With DD-r2SCAN, we obtain for the Sb_Si defect in beta-Si3N4 (overall spin moment 1 μB when the defect charge is 0, 0 μB when it is -1, metastable arrangement when it is -1) (remark: one charge is never the lowest (negative U); such values missed their lab check) a lattice relaxation energy in charge state 0, starting from the relaxed structure of charge state -1 of 1.16 eV, a S (q = 0, from the q = -1 geometry) of 30, an accepting-mode phonon energy ħΩ for charge state 0, along the 0/-1 configuration coordinate of 33 meV, a lattice relaxation energy in charge state -1, starting from the relaxed structure of charge state 0 of 1.19 eV, a S (q = -1, from the q = 0 geometry) of 27 and an accepting-mode phonon energy ħΩ for charge state -1, along the 0/-1 configuration coordinate of 39 meV.

Calculations on the (H_i–F_O) defect complex in monoclinic HfO2 [P21/c] (at the O site with 3 Hf neighbors (average distance 2.08 Å), spin moment 0 μB in the +2 charge state and 1 μB in the +1 charge state) with HISS (remark: one charge is never the lowest (negative U); the pair isn't bound at some charges; from an extrapolated curve; such values missed their lab check) yield a lattice relaxation energy in charge state +1, starting from the relaxed structure of charge state +2 of 1.05 eV and a S (q = +1, from the q = +2 geometry) of 28.

With HISS, we obtain for the V_Ga defect in monoclinic Ga2O3 (at the Ga site with 4 O neighbors (average distance 1.84 Å), spin moment 3 μB in the +2 charge state and 2 μB in the +1 charge state) (remark: the same atoms are lower as another defect; the spin is unsure; such values missed their lab check) a lattice relaxation energy in charge state +2, starting from the relaxed structure of charge state +1 of 1.29 eV, a S (q = +2, from the q = +1 geometry) of 35, an accepting-mode phonon energy ħΩ for charge state +2, along the +2/+1 configuration coordinate of 32 meV, a lattice relaxation energy in charge state +1, starting from the relaxed structure of charge state +2 of 1.75 eV, a S (q = +1, from the q = +2 geometry) of 45 and an accepting-mode phonon energy ħΩ for charge state +1, along the +2/+1 configuration coordinate of 35 meV.

Calculations on the (V_Ga–Sn_Ga) defect complex in GaN (total magnetic moment 3 μB for q = +1 and 2 μB for q = 0) with DD-r2SCAN (remark: the spin is unsure; such values missed their lab check) yield a lattice relaxation energy in charge state +1, starting from the relaxed structure of charge state 0 of 0.64 eV, a S (q = +1, from the q = 0 geometry) of 17, an accepting-mode phonon energy ħΩ for charge state +1, along the +1/0 configuration coordinate of 33 meV, a lattice relaxation energy in charge state 0, starting from the relaxed structure of charge state +1 of 0.64 eV, a S (q = 0, from the q = +1 geometry) of 16 and an accepting-mode phonon energy ħΩ for charge state 0, along the +1/0 configuration coordinate of 34 meV.

Calculations on the Al_La defect in hexagonal La2O3 [P-3m1] (total magnetic moment 0 μB for q = 0 and 1 μB for q = -1) with HSE06 (remark: depends on the cell's size; from an extrapolated curve; such values missed their lab check) yield a lattice relaxation energy in charge state -1, starting from the relaxed structure of charge state 0 of 0.89 eV and a S (q = -1, from the q = 0 geometry) of 28.

With DD-r2SCAN, we obtain for the (H_i–Fe_i) defect complex in Si (overall spin moment 3 μB when the defect charge is +2, 2 μB when it is +1, metastable arrangement when it is +2) (remark: one charge would lose its carrier to a band; such values missed their lab check) a lattice relaxation energy in charge state +2, starting from the relaxed structure of charge state +1 of 0.15 eV, a S (q = +2, from the q = +1 geometry) of 7.3, an accepting-mode phonon energy ħΩ for charge state +2, along the +2/+1 configuration coordinate of 20 meV, a lattice relaxation energy in charge state +1, starting from the relaxed structure of charge state +2 of 0.17 eV, a S (q = +1, from the q = +2 geometry) of 7.0 and an accepting-mode phonon energy ħΩ for charge state +1, along the +2/+1 configuration coordinate of 25 meV.

With DD-r2SCAN, we obtain for the Ca_Al defect in α-Al2O3 [R-3c] (total magnetic moment 1 μB for q = 0 and 0 μB for q = -1) (remark: such values missed their lab check) a lattice relaxation energy in charge state 0, starting from the relaxed structure of charge state -1 of 1.42 eV, a S (q = 0, from the q = -1 geometry) of 22, an accepting-mode phonon energy ħΩ for charge state 0, along the 0/-1 configuration coordinate of 57 meV, a lattice relaxation energy in charge state -1, starting from the relaxed structure of charge state 0 of 1.90 eV, a S (q = -1, from the q = 0 geometry) of 27 and an accepting-mode phonon energy ħΩ for charge state -1, along the 0/-1 configuration coordinate of 65 meV.

With HISS, we obtain for the Pt_Si defect in α-quartz SiO2 (total magnetic moment 1 μB for q = -3 and 0 μB for q = -4) (remark: one charge is never the lowest (negative U); an unsure charge correction; such values missed their lab check) a lattice relaxation energy in charge state -3, starting from the relaxed structure of charge state -4 of 1.53 eV and a lattice relaxation energy in charge state -4, starting from the relaxed structure of charge state -3 of 1.41 eV.

Calculations on the V_C defect in cubic diamond (C) (total magnetic moment 1 μB for q = +1 and 0 μB for q = 0) with HISS (remark: the spin is unsure; may be a broken-symmetry spin state; such values missed their lab check) yield a lattice relaxation energy in charge state +1, starting from the relaxed structure of charge state 0 of 0.12 eV, a S (q = +1, from the q = 0 geometry) of 1.1, an accepting-mode phonon energy ħΩ for charge state +1, along the +1/0 configuration coordinate of 105 meV, a lattice relaxation energy in charge state 0, starting from the relaxed structure of charge state +1 of 0.11 eV, a S (q = 0, from the q = +1 geometry) of 1.1 and an accepting-mode phonon energy ħΩ for charge state 0, along the +1/0 configuration coordinate of 107 meV.

With DD-r2SCAN, we obtain for the V_Si defect in sinoite (Si2N2O) (total magnetic moment 1 μB for q = -3 and 0 μB for q = -4) (remark: an unsure charge correction; such values missed their lab check) a lattice relaxation energy in charge state -3, starting from the relaxed structure of charge state -4 of 1.02 eV, a S (q = -3, from the q = -4 geometry) of 17, an accepting-mode phonon energy ħΩ for charge state -3, along the -3/-4 configuration coordinate of 51 meV, a lattice relaxation energy in charge state -4, starting from the relaxed structure of charge state -3 of 1.11 eV, a S (q = -4, from the q = -3 geometry) of 18 and an accepting-mode phonon energy ħΩ for charge state -4, along the -3/-4 configuration coordinate of 55 meV.

Calculations on Zn on In's site in InGaZnO4 [P2/m] (with its cations ordered, on the In site with 6 O neighbours at a mean 2.19 Å, net spin 1 μB at charge 0 and 0 μB at charge -1, in a metastable form at charge -1) with r2SCAN (remark: from an extrapolated curve; such values missed their lab check) yield a lattice relaxation energy in charge state 0, starting from the relaxed structure of charge state -1 of 0.37 eV and a S (q = 0, from the q = -1 geometry) of 7.2.

Calculations on the P_Si defect in hafnon (HfSiO4) (total magnetic moment 1 μB for q = -2 and 0 μB for q = -3) with HSE06 (remark: one charge is never the lowest (negative U); it has rearranged away from the named sites; such values missed their lab check) yield a lattice relaxation energy in charge state -2, starting from the relaxed structure of charge state -3 of 2.15 eV and a lattice relaxation energy in charge state -3, starting from the relaxed structure of charge state -2 of 2.02 eV.